Task: estimate the r2SCAN ΔSCF on r2SCAN+rVV10 geometries result for a Hf atom (in C6H16HfN2; bonded to 2 N, and to 3 O of the surface) of the adsorbed product of the step O-H* + O-Hf(NEtMe)3* → (O)2Hf(NEtMe)2* + HNEtMe (earlier: Hf(NEtMe)4 binds at O-H and loses NEtMe as HNEtMe) on hydroxylated m-HfO2(-111) slab with 2.3 singly coordinated and 2.3 bridge-bonded OH groups per nm² of surface (surface concentration Γ = 0.76 nm⁻²) (remark: its lab check passed, but had no case like this; its calibration, in a metal, may not carry over; the product may have lower forms; less sure for a transition metal in a compound).
Answer: Hf 4f7/2 core-electron binding energy (CEBE) from the adsorbate-free substrate's vacuum level on a scale anchored to one measured line 20.57 eV